Relaxed structures from a DFT study of Nb on Al's site in Al7BN8 (Cm)

They can include metastable forms and reference structures, such as a clean host or a free molecule. Learned potentials proposed many of the starting structures, and made any amorphous part.

A periodic cell (Al41B6N48Nb), relaxed in HSE06 with forces of up to 0.23 eV/Å left:
96
Lattice="9.7657 0 0.0055 4.8829 -9.1373 0.0027 -0.0177 0 -10.5579" pbc="T T T"
Al 4.893 -3.053 -10.551
Al 14.625 -9.136 -10.547
Al 9.737 -6.063 -10.537
N 12.881 -6.092 -10.527
N 8.023 -3.057 -10.525
Al 9.896 -3.035 -10.531
N 5.457 -7.598 -9.609
Nb 7.451 -7.569 -9.566
N 10.327 -7.598 -9.631
Al 12.237 -7.577 -9.629
Al 2.487 -4.6 -9.635
Al 7.427 -4.578 -9.604
N 10.374 -4.576 -9.625
N 5.519 -4.546 -9.632
N 5.513 -1.563 -9.626
Al 7.389 -1.572 -9.626
Al 2.507 -1.515 -9.645
N 10.39 -1.477 -9.631
Al 4.976 -4.574 -7.853
Al 4.927 -7.6 -7.803
Al 9.83 -7.6 -7.825
N 12.788 -7.481 -7.785
N 3.046 -4.714 -7.794
Al 9.813 -4.559 -7.85
N 7.927 -1.623 -7.79
Al 4.958 -1.51 -7.85
Al 9.84 -1.54 -7.844
N 3.038 -1.433 -7.796
N 7.908 -4.326 -7.738
N 7.912 -7.885 -7.614
N 10.423 -9.13 -6.986
Al 12.26 -9.135 -6.966
N 5.574 -6.09 -7
Al 7.434 -6.066 -7.041
N 10.598 -6.078 -7.001
B 12.225 -6.082 -6.988
Al 2.503 -3.069 -6.977
N 10.431 -3.052 -6.985
N 5.705 -3.031 -7.006
B 7.349 -3.022 -6.985
N 0.811 -0.019 -6.997
B 2.45 -0.062 -6.943
N 12.757 -6.093 -5.403
N 7.865 -3.021 -5.389
N 2.972 -0.05 -5.368
Al 4.897 -6.088 -5.284
N 8.023 -6.086 -5.282
N 3.137 -3.057 -5.251
Al 5.015 -3.04 -5.259
Al 9.762 -3.047 -5.27
Al 4.875 -0.005 -5.272
N 12.9 -9.134 -5.242
Al 9.896 -6.087 -5.25
Al 0.126 -0.013 -5.245
N 5.501 -7.592 -4.367
Al 7.384 -7.589 -4.402
N 10.383 -7.637 -4.357
Al 12.265 -7.643 -4.364
N 5.498 -4.589 -4.367
Al 7.38 -4.59 -4.401
Al 2.502 -4.544 -4.367
N 10.388 -4.544 -4.351
N 5.5 -1.497 -4.35
Al 7.382 -1.485 -4.351
Al 2.493 -1.582 -4.348
N 10.378 -1.556 -4.336
Al 4.967 -7.624 -2.59
Al 9.845 -7.598 -2.581
N 7.924 -7.497 -2.563
N 7.92 -4.684 -2.572
Al 9.842 -4.581 -2.577
Al 4.96 -4.548 -2.593
Al 4.969 -1.54 -2.577
Al 9.851 -1.511 -2.56
N 12.815 -7.746 -2.514
N 3.043 -4.439 -2.516
N 3.047 -1.673 -2.509
N 7.935 -1.384 -2.501
N 10.623 -9.136 -1.756
N 5.697 -6.084 -1.764
B 7.34 -6.068 -1.803
N 5.563 -9.126 -1.698
N 10.429 -6.091 -1.702
Al 12.269 -6.093 -1.7
B 2.469 -3.054 -1.72
Al 7.4 -3.055 -1.696
N 5.559 -3.047 -1.712
N 10.605 -3.047 -1.726
Al 2.521 -0.005 -1.734
B 7.356 -0.002 -1.74
N 7.856 -6.023 -0.319
N 12.746 -9.132 -0.108
N 3.002 -3.058 -0.122
Al 5.004 -6.048 -0.001
N 3.248 -0.045 -0.02
Al 5.114 -0.029 0

A periodic cell (Al41B6N48Nb, charge -3, net moment 3 μB), relaxed in HSE06 with forces of up to 0.30 eV/Å left:
96
Lattice="9.7657 0 0.0055 4.8829 -9.1373 0.0027 -0.0177 0 -10.5579" pbc="T T T"
Al 5.012 -6.083 -10.542
Al 9.699 -6.051 -10.536
N 12.866 -6.092 -10.524
N 7.984 -3.055 -10.507
Al 9.851 -3.061 -10.538
Al 4.867 -3.044 -10.546
N 5.397 -7.631 -9.659
Al 2.462 -1.484 -9.735
N 10.345 -1.505 -9.672
N 10.297 -7.616 -9.619
Al 12.222 -7.58 -9.631
Al 2.481 -4.603 -9.631
Al 7.389 -4.645 -9.571
N 10.38 -4.572 -9.625
N 5.469 -4.534 -9.633
Al 7.361 -1.558 -9.642
N 5.492 -1.544 -9.625
Nb 7.603 -7.52 -9.474
Al 4.944 -7.577 -7.89
Al 4.976 -4.56 -7.851
Al 9.723 -4.611 -7.876
Al 9.782 -1.564 -7.896
Al 4.928 -1.462 -7.852
N 2.997 -1.447 -7.886
Al 9.774 -7.581 -7.779
N 12.778 -7.452 -7.779
N 3.044 -4.694 -7.788
N 7.89 -1.565 -7.804
N 7.846 -4.212 -7.706
B 2.312 -0.062 -7.476
N 7.938 -7.972 -7.381
Al 7.428 -6.083 -7.136
N 0.786 -0.044 -7.094
Al 12.25 -9.092 -6.954
N 5.547 -6.082 -7.001
N 10.625 -6.067 -6.985
B 12.225 -6.068 -6.991
Al 2.468 -3.055 -6.996
N 10.396 -3.064 -7.019
N 5.659 -2.986 -7.005
B 7.322 -2.96 -6.991
N 10.414 -9.123 -6.93
N 12.776 -6.069 -5.395
N 7.863 -2.968 -5.4
Al 5.09 -9.131 -5.279
Al 4.906 -6.068 -5.296
Al 9.896 -6.07 -5.254
N 8.025 -6.037 -5.309
N 3.12 -3.031 -5.266
Al 5.003 -3.003 -5.257
Al 9.755 -3.039 -5.297
Al 9.743 -9.117 -5.18
N 12.949 -9.107 -5.246
N 3.106 -0.015 -4.774
N 5.506 -7.562 -4.377
Al 12.3 -7.617 -4.36
N 5.494 -4.56 -4.378
Al 2.508 -4.532 -4.372
Al 7.38 -4.545 -4.438
N 10.398 -4.522 -4.361
N 10.367 -1.559 -4.353
N 10.439 -7.585 -4.34
Al 7.405 -7.518 -4.342
Al 2.49 -1.596 -4.264
N 5.552 -1.504 -4.328
Al 7.41 -1.456 -4.345
Al 4.975 -7.604 -2.594
Al 9.829 -7.572 -2.581
N 7.927 -4.595 -2.632
Al 9.831 -4.572 -2.587
Al 4.964 -4.539 -2.592
Al 4.938 -1.529 -2.578
Al 9.844 -1.512 -2.571
N 12.826 -7.739 -2.51
N 7.916 -7.371 -2.514
N 3.05 -4.463 -2.532
N 3.02 -1.767 -2.466
N 7.934 -1.367 -2.492
Al 7.407 -9.113 -1.797
N 10.607 -9.122 -1.759
N 5.684 -6.062 -1.767
B 7.371 -6.038 -1.768
N 5.56 -9.126 -1.746
B 12.233 -9.131 -1.725
N 10.442 -6.076 -1.705
Al 12.274 -6.091 -1.695
B 2.471 -3.052 -1.695
N 10.583 -3.053 -1.727
N 5.548 -3.032 -1.706
Al 7.391 -3.044 -1.688
N 7.89 -5.893 -0.373
N 12.733 -9.131 -0.13
N 2.983 -3.089 -0.126
N 3.204 -0.13 -0.143
Al 4.888 -9.119 -0.018
Al 5.027 -0.025 -0.012

A periodic cell (Al41B6N48Nb, charge +2), relaxed in DD-RSH-CAM with forces of up to 0.28 eV/Å left:
96
Lattice="9.7657 0 0.0055 4.8829 -9.1373 0.0027 -0.0177 0 -10.5579" pbc="T T T"
N 12.881 -6.086 -10.542
N 8.007 -3.012 -10.548
Al 9.88 -3.035 -10.543
Nb 7.439 -7.57 -9.688
N 10.37 -7.578 -9.683
Al 12.263 -7.579 -9.658
N 5.476 -7.629 -9.63
Al 2.481 -4.603 -9.64
N 10.363 -4.574 -9.628
N 5.493 -4.539 -9.64
Al 7.364 -4.45 -9.625
Al 2.458 -1.542 -9.628
N 5.464 -1.549 -9.625
Al 7.352 -1.544 -9.641
N 10.36 -1.483 -9.628
N 8.087 -7.303 -7.986
Al 9.945 -7.541 -7.878
Al 4.949 -4.569 -7.858
Al 9.822 -4.542 -7.852
Al 9.785 -1.566 -7.861
Al 4.945 -7.61 -7.8
N 12.804 -7.497 -7.805
N 3.042 -4.707 -7.804
N 7.901 -4.334 -7.789
N 7.888 -1.62 -7.8
Al 4.944 -1.496 -7.843
N 2.985 -1.41 -7.743
N 10.389 -9.097 -7.017
Al 12.237 -9.127 -6.978
N 5.543 -6.086 -6.995
B 12.227 -6.061 -6.976
N 10.627 -6.047 -7.005
Al 7.37 -5.933 -6.965
Al 2.476 -3.119 -6.955
N 5.684 -3.027 -7.017
B 7.323 -3.007 -7.001
N 10.413 -3.043 -6.987
N 0.831 -0.061 -6.983
B 2.3 -0.407 -6.778
N 12.743 -6.094 -5.4
N 7.845 -3.031 -5.405
N 2.936 -0.072 -5.425
N 12.873 -9.135 -5.259
Al 4.87 -6.086 -5.274
N 8.011 -6.087 -5.265
Al 9.891 -6.085 -5.261
Al 5.001 -3.048 -5.26
Al 9.74 -3.047 -5.273
Al 4.863 -0.009 -5.3
N 3.122 -3.067 -5.248
Al 0.083 -0.012 -5.218
N 5.484 -7.595 -4.368
Al 7.352 -7.583 -4.404
N 10.346 -7.646 -4.377
Al 12.236 -7.647 -4.375
Al 2.482 -4.55 -4.361
N 5.488 -4.591 -4.364
Al 7.365 -4.588 -4.38
N 10.369 -4.541 -4.362
N 5.474 -1.494 -4.372
Al 7.355 -1.487 -4.372
Al 2.471 -1.618 -4.327
N 10.364 -1.556 -4.342
Al 4.949 -7.623 -2.592
Al 9.835 -7.597 -2.598
Al 9.836 -4.572 -2.594
Al 4.948 -4.538 -2.594
Al 4.959 -1.538 -2.594
Al 9.824 -1.513 -2.572
N 12.797 -7.744 -2.529
N 7.908 -7.485 -2.542
N 7.908 -4.687 -2.547
N 3.032 -4.435 -2.516
N 3.037 -1.666 -2.513
N 7.912 -1.381 -2.526
N 10.591 -9.134 -1.764
B 12.22 -9.134 -1.755
N 5.708 -6.081 -1.754
B 7.325 -6.047 -1.825
Al 2.493 -0.021 -1.764
N 5.545 -9.129 -1.711
N 10.429 -6.084 -1.743
Al 12.266 -6.092 -1.718
B 2.446 -3.062 -1.723
N 5.539 -3.039 -1.716
Al 7.374 -3.032 -1.712
N 10.588 -3.044 -1.733
N 7.895 -5.994 -0.212
N 12.732 -9.133 -0.124
N 2.977 -3.053 -0.111
Al 4.986 -6.037 -0.014
Al 9.84 -6.046 -0.028
Al 4.876 -3.04 -0.007
N 3.179 -0.058 -0.004
Al 5.106 -0.018 -0.009
Al 9.728 -0.03 -0.022

A periodic cell (Al41B6N48Nb, charge +1, net moment 1 μB), relaxed in DD-RSH-CAM:
96
Lattice="9.7657 0 0.0055 4.8829 -9.1373 0.0027 -0.0177 0 -10.5579" pbc="T T T"
Al 4.971 -6.065 -10.553
N 12.866 -6.101 -10.534
N 8.016 -3.034 -10.542
Al 9.891 -3.04 -10.54
N 5.464 -7.62 -9.625
Nb 7.482 -7.614 -9.611
N 10.291 -7.593 -9.634
Al 12.228 -7.584 -9.639
Al 2.485 -4.608 -9.642
N 10.37 -4.585 -9.631
N 5.49 -4.548 -9.638
Al 7.368 -4.494 -9.639
N 5.501 -1.567 -9.63
Al 7.377 -1.561 -9.635
Al 2.483 -1.544 -9.647
N 10.374 -1.488 -9.634
Al 4.952 -4.586 -7.855
Al 9.834 -4.56 -7.853
Al 4.954 -1.522 -7.855
Al 4.918 -7.606 -7.821
Al 9.88 -7.625 -7.81
N 12.776 -7.5 -7.799
N 3.033 -4.712 -7.8
N 7.915 -4.449 -7.8
N 7.919 -1.662 -7.795
Al 9.837 -1.543 -7.849
N 3.03 -1.407 -7.799
N 7.934 -7.793 -7.671
N 5.543 -6.099 -6.992
N 10.589 -6.085 -7.004
B 12.215 -6.083 -6.983
Al 2.495 -3.062 -6.98
N 5.705 -3.053 -7.016
N 10.424 -3.053 -6.994
B 7.331 -3.043 -6.99
N 0.816 -0.009 -7.007
N 5.543 -0.016 -6.987
Al 7.379 -0.021 -6.973
Al 7.377 -6.066 -6.94
B 2.443 -0.045 -6.942
N 12.742 -6.099 -5.405
N 7.858 -3.051 -5.41
N 2.97 -0.03 -5.384
Al 4.873 -6.097 -5.272
N 3.133 -3.059 -5.262
Al 5.009 -3.053 -5.261
Al 9.758 -3.052 -5.279
Al 4.874 -0.015 -5.272
N 8.015 -0.006 -5.255
N 8.017 -6.093 -5.238
Al 9.895 -6.093 -5.245
Al 0.123 -0.011 -5.248
Al 12.256 -7.656 -4.37
N 5.494 -7.596 -4.359
Al 7.372 -7.592 -4.369
N 10.374 -7.647 -4.362
N 5.491 -4.598 -4.363
Al 7.369 -4.597 -4.373
Al 2.493 -4.543 -4.373
N 10.379 -4.546 -4.359
Al 2.486 -1.584 -4.368
N 10.373 -1.559 -4.351
N 5.497 -1.51 -4.361
Al 7.376 -1.495 -4.37
Al 4.96 -7.63 -2.585
Al 9.841 -7.606 -2.586
Al 4.954 -4.551 -2.589
Al 9.842 -4.58 -2.588
Al 4.962 -1.548 -2.59
Al 9.842 -1.516 -2.576
N 12.807 -7.751 -2.521
N 7.918 -7.493 -2.524
N 7.917 -4.69 -2.541
N 3.038 -4.445 -2.524
N 3.04 -1.675 -2.531
N 7.926 -1.39 -2.52
B 7.332 -6.062 -1.78
Al 2.501 -0.031 -1.75
N 5.724 -0.005 -1.761
B 7.344 -0.003 -1.75
N 5.702 -6.087 -1.746
N 10.431 -6.094 -1.726
Al 12.269 -6.098 -1.713
B 2.457 -3.063 -1.733
N 10.596 -3.051 -1.734
N 5.549 -3.049 -1.715
Al 7.386 -3.04 -1.707
N 0.667 -0.001 -1.709
N 7.878 -6.022 -0.221
N 12.73 -9.134 -0.111
N 2.988 -3.069 -0.126
Al 9.801 -6.054 -0.017
Al 4.887 -3.051 -0.004
N 3.211 -0.087 -0.032
Al 5.098 -0.042 -0.007
Al 9.747 -0.01 -0.002

A periodic cell (Al41B6N48Nb, net moment 2 μB), relaxed in DD-RSH-CAM with forces of up to 0.14 eV/Å left:
96
Lattice="9.7657 0 0.0055 4.8829 -9.1373 0.0027 -0.0177 0 -10.5579" pbc="T T T"
Al 4.863 -9.127 -10.55
Al 4.994 -6.09 -10.537
N 12.869 -6.097 -10.531
N 8.022 -3.012 -10.537
Al 9.894 -3.038 -10.534
Al 7.368 -4.49 -9.654
Al 2.489 -1.547 -9.65
N 5.443 -7.628 -9.631
Nb 7.588 -7.638 -9.618
N 10.277 -7.595 -9.631
Al 12.23 -7.578 -9.635
Al 2.49 -4.61 -9.642
N 10.378 -4.582 -9.628
N 5.488 -4.544 -9.634
N 5.519 -1.567 -9.626
Al 7.39 -1.547 -9.632
N 10.38 -1.491 -9.633
Al 4.947 -7.605 -7.852
Al 4.959 -4.586 -7.855
Al 9.835 -4.559 -7.855
Al 4.961 -1.518 -7.856
Al 9.856 -7.628 -7.792
N 12.781 -7.488 -7.789
N 3.038 -4.708 -7.797
N 7.916 -4.438 -7.794
N 7.934 -1.65 -7.792
Al 9.855 -1.53 -7.847
N 3.045 -1.408 -7.803
N 7.958 -7.78 -7.568
N 5.711 -9.135 -6.991
N 5.546 -6.094 -6.988
N 10.596 -6.082 -6.999
B 12.22 -6.086 -6.985
Al 2.504 -3.054 -6.985
N 5.713 -3.05 -7.014
B 7.341 -3.045 -6.994
N 10.431 -3.049 -6.993
N 5.559 -0.019 -6.979
Al 7.391 -0.009 -6.97
B 7.341 -9.121 -6.914
Al 7.384 -6.078 -6.929
N 12.75 -6.095 -5.397
N 7.866 -3.041 -5.408
Al 4.881 -6.093 -5.273
N 3.138 -3.055 -5.264
Al 5.014 -3.046 -5.261
Al 9.764 -3.048 -5.28
N 2.979 -0.029 -5.349
Al 4.88 -0.009 -5.267
N 12.907 -9.136 -5.246
N 8.021 -6.076 -5.217
Al 9.897 -6.087 -5.242
Al 0.134 0 -5.245
N 5.503 -7.587 -4.352
N 10.383 -7.641 -4.357
Al 12.264 -7.648 -4.363
N 5.492 -4.59 -4.36
Al 7.371 -4.582 -4.369
Al 2.501 -4.54 -4.373
N 10.389 -4.539 -4.357
Al 2.489 -1.583 -4.363
N 5.505 -1.506 -4.356
Al 7.384 -1.488 -4.367
Al 7.385 -7.581 -4.35
N 10.375 -1.555 -4.35
Al 4.975 -7.62 -2.574
Al 9.844 -7.602 -2.579
N 7.923 -4.655 -2.552
Al 9.845 -4.574 -2.586
Al 4.959 -4.546 -2.582
Al 4.963 -1.541 -2.585
Al 9.847 -1.511 -2.572
N 12.819 -7.743 -2.517
N 7.931 -7.496 -2.516
N 3.044 -4.444 -2.525
N 3.042 -1.686 -2.538
N 7.933 -1.381 -2.52
Al 2.508 -0.033 -1.751
N 5.736 -0.001 -1.76
B 12.236 -9.134 -1.74
N 5.707 -6.071 -1.741
N 10.441 -6.088 -1.728
Al 12.276 -6.093 -1.705
B 7.339 -6.007 -1.735
B 2.464 -3.062 -1.731
N 5.554 -3.04 -1.711
Al 7.393 -3.025 -1.701
N 10.6 -3.048 -1.732
N 0.671 0 -1.711
N 7.891 -5.924 -0.253
N 12.735 -9.127 -0.114
N 2.993 -3.079 -0.129
N 3.228 -0.152 -0.068
Al 9.772 -6.044 -0.023
Al 4.89 -3.05 0.002
Al 5.092 -0.048 -0.008

A periodic cell (Al41B6N48Nb, charge -1, net moment 1 μB), relaxed in DD-RSH-CAM with forces of up to 0.24 eV/Å left:
96
Lattice="9.7657 0 0.0055 4.8829 -9.1373 0.0027 -0.0177 0 -10.5579" pbc="T T T"
Al -0.008 -0.002 -10.552
Al 5.013 -6.084 -10.529
Al 9.747 -6.051 -10.55
N 12.884 -6.104 -10.526
Al 4.892 -3.059 -10.548
N 8.008 -3.087 -10.505
Al 9.879 -3.05 -10.526
Al 2.495 -1.511 -9.667
N 5.462 -7.637 -9.613
N 10.307 -7.608 -9.634
Al 12.235 -7.59 -9.635
Al 7.418 -4.66 -9.566
Al 2.5 -4.606 -9.638
N 10.393 -4.576 -9.626
N 5.498 -4.549 -9.631
N 5.505 -1.56 -9.627
Al 7.383 -1.585 -9.626
N 10.379 -1.499 -9.634
Nb 7.55 -7.523 -9.484
Al 4.981 -4.568 -7.851
Al 9.788 -4.56 -7.86
Al 4.952 -1.499 -7.852
Al 4.943 -7.589 -7.827
Al 9.845 -7.58 -7.809
N 12.788 -7.473 -7.785
N 3.051 -4.707 -7.792
N 7.927 -1.586 -7.789
Al 9.84 -1.535 -7.847
N 3.034 -1.438 -7.803
N 7.896 -4.244 -7.704
N 7.939 -7.9 -7.576
Al 7.428 -6.022 -7.108
N 10.427 -9.124 -6.981
Al 12.262 -9.117 -6.962
N 5.56 -6.08 -6.989
N 10.613 -6.065 -6.994
B 12.229 -6.073 -6.988
Al 2.497 -3.07 -6.983
N 10.427 -3.05 -6.988
N 5.694 -3.01 -6.998
B 7.35 -2.985 -6.975
N 0.813 -0.017 -6.993
B 2.453 -0.067 -6.938
N 12.762 -6.09 -5.391
N 7.863 -2.997 -5.369
N 2.973 -0.06 -5.36
Al 4.898 -6.085 -5.283
N 8.016 -6.075 -5.314
Al 9.888 -6.081 -5.256
N 3.13 -3.059 -5.255
Al 5.008 -3.034 -5.255
Al 9.757 -3.043 -5.276
Al 4.873 -0.003 -5.27
N 12.896 -9.128 -5.234
Al 0.124 -0.008 -5.245
N 5.502 -7.59 -4.368
Al 7.385 -7.58 -4.423
N 10.382 -7.631 -4.361
Al 12.263 -7.637 -4.359
N 5.497 -4.583 -4.365
Al 7.38 -4.585 -4.415
Al 2.501 -4.544 -4.367
N 10.389 -4.541 -4.356
Al 2.486 -1.587 -4.351
N 10.372 -1.554 -4.338
N 5.496 -1.493 -4.345
Al 7.377 -1.477 -4.339
Al 4.973 -7.625 -2.587
Al 9.843 -7.601 -2.582
N 7.93 -7.51 -2.59
N 7.925 -4.677 -2.593
Al 4.968 -4.556 -2.586
Al 9.842 -4.585 -2.583
Al 4.96 -1.544 -2.572
Al 9.844 -1.517 -2.561
N 12.819 -7.747 -2.515
N 3.049 -4.448 -2.521
N 3.039 -1.686 -2.527
N 7.929 -1.395 -2.493
N 5.703 -6.089 -1.756
B 7.36 -6.067 -1.795
N 5.733 -0.002 -1.752
N 5.553 -9.136 -1.712
N 10.446 -6.093 -1.717
Al 12.28 -6.098 -1.698
B 2.469 -3.057 -1.719
Al 7.399 -3.072 -1.68
N 10.598 -3.054 -1.725
N 5.558 -3.05 -1.712
Al 2.51 -0.011 -1.745
B 7.354 -0.012 -1.722
N 7.906 -6.013 -0.359
N 3.004 -3.068 -0.128
N 3.202 -0.081 -0.065
N 7.866 -0.007 -0.112
Al 5.057 -0.037 -0.004

A periodic cell (Al41B6N48Nb, charge -2, net moment 2 μB), relaxed in DD-RSH-CAM with forces of up to 0.22 eV/Å left:
96
Lattice="9.7657 0 0.0055 4.8829 -9.1373 0.0027 -0.0177 0 -10.5579" pbc="T T T"
Al 5.026 -6.105 -10.53
N 12.882 -6.106 -10.53
Al 9.719 -6.045 -10.537
Al 4.884 -3.064 -10.548
N 8.005 -3.07 -10.507
Al 9.873 -3.053 -10.526
Al 2.481 -1.529 -9.658
N 5.423 -7.654 -9.644
N 10.31 -7.623 -9.64
Al 12.238 -7.591 -9.632
Al 7.407 -4.651 -9.563
Al 2.499 -4.617 -9.638
N 5.482 -4.551 -9.633
N 10.401 -4.57 -9.631
N 5.505 -1.569 -9.624
Al 7.38 -1.58 -9.624
N 10.368 -1.506 -9.636
Nb 7.662 -7.513 -9.543
Al 4.984 -7.601 -7.864
Al 4.981 -4.576 -7.851
Al 9.754 -4.6 -7.877
Al 4.94 -1.499 -7.852
Al 9.795 -7.582 -7.808
N 12.797 -7.475 -7.781
N 3.05 -4.715 -7.79
N 7.923 -1.58 -7.789
N 3.031 -1.465 -7.807
Al 9.836 -1.544 -7.848
N 7.873 -4.233 -7.696
N 7.94 -7.912 -7.484
Al 7.428 -6.069 -7.137
N 10.428 -9.129 -6.983
Al 12.259 -9.109 -6.966
N 5.553 -6.088 -6.993
N 10.623 -6.079 -6.99
B 12.229 -6.089 -6.996
Al 2.483 -3.083 -6.988
N 10.411 -3.074 -7
N 5.681 -3.007 -6.997
B 7.339 -2.986 -6.978
N 0.806 -0.027 -6.987
B 2.447 -0.032 -6.909
N 12.763 -6.097 -5.382
N 7.855 -2.991 -5.372
Al 4.897 -6.093 -5.292
N 8.013 -6.07 -5.309
Al 9.881 -6.086 -5.262
N 3.119 -3.066 -5.256
Al 9.749 -3.053 -5.287
Al 4.995 -3.034 -5.26
N 2.969 -0.075 -5.322
Al 4.865 -0.003 -5.276
N 12.891 -9.129 -5.232
Al 0.118 -0.01 -5.249
N 5.499 -7.594 -4.368
Al 7.386 -7.579 -4.42
N 10.377 -7.635 -4.359
Al 12.256 -7.64 -4.358
Al 2.492 -4.553 -4.37
N 5.485 -4.583 -4.372
Al 7.367 -4.582 -4.436
N 10.382 -4.546 -4.357
Al 2.472 -1.601 -4.346
N 10.358 -1.563 -4.343
N 5.486 -1.496 -4.344
Al 7.367 -1.477 -4.342
Al 4.97 -7.625 -2.588
Al 9.832 -7.6 -2.58
N 7.925 -7.518 -2.586
N 7.914 -4.65 -2.621
Al 4.955 -4.553 -2.592
Al 9.831 -4.59 -2.584
Al 4.95 -1.546 -2.573
Al 9.834 -1.521 -2.566
N 12.813 -7.747 -2.517
N 3.039 -4.456 -2.525
N 3.03 -1.698 -2.528
N 7.92 -1.397 -2.497
N 5.691 -6.079 -1.77
B 7.342 -6.014 -1.794
N 5.725 -0.005 -1.756
N 10.436 -6.096 -1.714
Al 12.269 -6.102 -1.692
B 2.464 -3.064 -1.716
N 5.548 -3.051 -1.714
Al 7.388 -3.069 -1.678
N 10.588 -3.056 -1.729
N 0.661 -0.006 -1.727
Al 2.499 -0.017 -1.741
B 7.347 -0.017 -1.718
N 7.899 -5.906 -0.402
N 2.998 -3.083 -0.134
N 3.205 -0.146 -0.075
N 7.856 -0.013 -0.125
Al 4.89 -9.136 0.003
Al 5.055 -0.05 -0.002

A periodic cell (Al41B6N48Nb, charge -3, net moment 1 μB), relaxed in DD-RSH-CAM with forces of up to 0.29 eV/Å left:
96
Lattice="9.7657 0 0.0055 4.8829 -9.1373 0.0027 -0.0177 0 -10.5579" pbc="T T T"
Al 5.003 -6.071 -10.545
Al 9.687 -6.057 -10.534
N 12.857 -6.08 -10.523
N 7.982 -3.077 -10.509
Al 9.851 -3.058 -10.54
Al 4.856 -3.033 -10.542
N 5.397 -7.607 -9.65
N 10.318 -1.508 -9.675
Al 2.444 -1.397 -9.684
N 10.288 -7.615 -9.615
Al 12.218 -7.571 -9.635
Al 7.386 -4.668 -9.575
Al 2.474 -4.58 -9.636
N 10.367 -4.576 -9.627
N 5.467 -4.53 -9.633
Al 7.372 -1.572 -9.64
N 5.509 -1.542 -9.627
Nb 7.58 -7.616 -9.408
Al 4.91 -7.589 -7.882
Al 4.968 -4.565 -7.852
Al 9.746 -4.579 -7.867
N 3.032 -1.505 -7.893
Al 4.929 -1.48 -7.85
Al 9.781 -1.549 -7.891
Al 9.817 -7.584 -7.765
N 12.754 -7.456 -7.783
N 3.036 -4.701 -7.788
N 7.887 -1.579 -7.8
N 7.861 -4.224 -7.708
B 2.265 -0.031 -7.702
N 7.972 -7.967 -7.449
Al 7.437 -6.05 -7.124
N 0.753 -0.029 -7.099
N 5.552 -6.09 -7.009
N 10.613 -6.054 -6.982
B 12.221 -6.059 -6.993
Al 2.48 -3.048 -6.993
N 5.673 -3.002 -7.002
B 7.328 -2.97 -6.991
N 10.405 -3.049 -7.012
N 10.415 -9.132 -6.925
Al 12.252 -9.107 -6.95
N 12.779 -6.069 -5.397
N 7.873 -2.977 -5.39
Al 5.092 -9.134 -5.289
Al 4.91 -6.072 -5.298
N 8.02 -6.045 -5.306
N 3.124 -3.035 -5.255
Al 5.006 -3.01 -5.257
Al 9.763 -3.031 -5.29
Al 9.747 -9.121 -5.173
N 12.944 -9.111 -5.241
Al 9.893 -6.068 -5.248
N 3.122 -0.009 -4.754
N 5.506 -7.565 -4.377
Al 12.3 -7.618 -4.363
N 5.499 -4.565 -4.377
Al 2.509 -4.533 -4.369
Al 7.384 -4.549 -4.424
N 10.398 -4.523 -4.36
N 10.441 -7.581 -4.34
Al 7.403 -7.526 -4.338
Al 2.498 -1.588 -4.267
N 10.375 -1.552 -4.347
N 5.556 -1.513 -4.328
Al 7.412 -1.462 -4.345
Al 4.973 -7.605 -2.595
Al 9.827 -7.57 -2.584
N 7.932 -4.6 -2.617
Al 9.834 -4.565 -2.586
Al 4.963 -4.54 -2.592
Al 4.94 -1.533 -2.581
Al 9.848 -1.505 -2.566
N 12.825 -7.733 -2.511
N 7.911 -7.372 -2.522
N 3.051 -4.468 -2.531
N 3.021 -1.756 -2.465
N 7.938 -1.369 -2.491
Al 7.409 -9.11 -1.803
N 10.615 -9.122 -1.768
N 5.678 -6.064 -1.768
B 7.361 -6.065 -1.759
N 5.562 -9.119 -1.734
B 12.236 -9.13 -1.733
N 10.432 -6.073 -1.7
Al 12.268 -6.086 -1.695
B 2.47 -3.03 -1.68
N 5.545 -3.033 -1.705
Al 7.388 -3.046 -1.686
N 10.582 -3.047 -1.725
N 7.861 -5.963 -0.35
N 3.241 -0.084 -0.163
N 12.731 -9.126 -0.125
N 2.973 -3.054 -0.122
Al 4.886 -9.111 -0.003
Al 5.06 -0.031 -0.022
